Calculations on CdZnBeTe3 in Cc, monoclinic with PET-OMAD-S (machine-learned potential) yield a ΔEf of -0.36 eV atom⁻¹.
Calculations on InAgYNa in P4mm, tetragonal with PET-OMat-S (machine-learned potential) yield a ΔEf of -0.22 eV atom⁻¹.
With GGA-PBE, we obtain for TaGa3 in I4/mmm a ΔEf of -0.17 eV atom⁻¹.
Calculations on NiFeCeSi in Cmcm, orthorhombic with PET-OMat-S (machine-learned potential) yield a ΔEf of -0.57 eV atom⁻¹.
With LDA, we obtain for ordered Hf0.5Zr0.5Cl4 in P2, monoclinic (remark: doubtful: it includes the strain energy of another functional's geometry) a ΔEf of -2.02 eV atom⁻¹.
With WC, we obtain for ZrTiNbN3 in Imm2 (remark: doubtful: it includes the strain energy of another functional's geometry) a ΔEf of -1.89 eV atom⁻¹.
With PET-OMat-S (machine-learned potential), we obtain for CaZn4Pd in Cmmm a ΔEf of -0.42 eV atom⁻¹.
With GGA-PBE, we obtain for IrPd2NiGe2 in P-4m2 a ΔEf of -0.39 eV atom⁻¹.
With PBE+D3(BJ), we obtain for MoWSTe2Se in Pmn21, orthorhombic a ΔEf of -0.46 eV atom⁻¹.
With LDA, we obtain for SnPb2Se3 in P-3m1, trigonal (remark: doubtful: it includes the strain energy of another functional's geometry) a ΔEf of -0.46 eV atom⁻¹.
With optB88-vdW, we obtain for Ba2S3 in I41md, tetragonal (remark: doubtful: it includes the strain energy of another functional's geometry) a ΔEf of -1.92 eV atom⁻¹.
With GGA-PBE, we obtain for SrPbBa2Ti4O12 in I4/mmm (remark: doubtful: it includes the strain energy of another functional's geometry) a ΔEf of -2.86 eV atom⁻¹.
Calculations on YSc2GaAlN5 in Cm with GGA-PBE (remark: doubtful: it includes the strain energy of another functional's geometry) yield a ΔEf of -1.24 eV atom⁻¹.
Calculations on La2Li2K3CsCl12 in P-4m2, tetragonal with PET-OMat-S (machine-learned potential) yield a ΔEf of -2.27 eV atom⁻¹.
Calculations on TaTiS2 in Imm2, orthorhombic with GGA-PBE yield a ΔEf of -1.12 eV atom⁻¹.
With PBEsol+D3(BJ), we obtain for BiSbS3 in P21/m, monoclinic (remark: doubtful: it includes the strain energy of another functional's geometry) a ΔEf of -0.43 eV atom⁻¹.
With PET-OMAD-S (machine-learned potential), we obtain for MoTiN2 in P-6m2, hexagonal a ΔEf of -1.18 eV atom⁻¹.
With revPBE, we obtain for Pt3IrGe2Si2 in Pm, monoclinic (remark: doubtful: it includes the strain energy of another functional's geometry) a ΔEf of -0.56 eV atom⁻¹.
Calculations on ordered AlP0.75Sb0.25 in Amm2, orthorhombic with PET-MAD-S 1.6 (machine-learned potential) yield a ΔEf of -0.54 eV atom⁻¹.
With GGA-PBE, we obtain for perovskite sodium antimonate in Pnma, orthorhombic a ΔEf of -1.56 eV atom⁻¹.
With r2SCAN+D3(BJ), we obtain for a nanosheet of Bi4Sb2Te9 in C2/m, monoclinic (1 layer thick) a ΔEf of -0.16 eV atom⁻¹.
With r²SCAN, we obtain for NiPtFe6 in P-6m2, hexagonal a ΔEf of -0.02 eV atom⁻¹.
Calculations on NbTaNa2O6 in R3, rhombohedral with SevenNet-0 (machine-learned potential) yield a ΔEf of -2.57 eV atom⁻¹.
Calculations on BiInCs2Br6 in Fm-3m, cubic with PET-OMat-S (machine-learned potential) yield a ΔEf of -1.34 eV atom⁻¹.
With GGA-PBEsol, we obtain for orthorhombic copper germanium selenide a ΔEf of -0.23 eV atom⁻¹. As measured, it has a formation enthalpy of -173.9 kJ/mol (298 K, EMF).
With revPBE, we obtain for Ti2SiTe6 in C2/m, monoclinic (remark: doubtful: it includes the strain energy of another functional's geometry) a ΔEf of -0.44 eV atom⁻¹.
Calculations on SnGe3S6Se2 in P1, triclinic with r²SCAN yield a ΔEf of -0.40 eV atom⁻¹.
With GGA-PBEsol, we obtain for Y3Se2S in Immm a ΔEf of -1.95 eV atom⁻¹.
Calculations on Ni8PtPdCo4 in P2/m, monoclinic with GGA-PBE yield a ΔEf of 0.05 eV atom⁻¹.
With AM05, we obtain for MgZnSe2 in P3m1 a ΔEf of -0.88 eV atom⁻¹.
Calculations on NbTiO4 in P21/c, monoclinic with GGA-PBE yield a ΔEf of -2.78 eV atom⁻¹.
Calculations on Ni7PdGe4Si4 in Pm, monoclinic with r²SCAN yield a ΔEf of -0.36 eV atom⁻¹.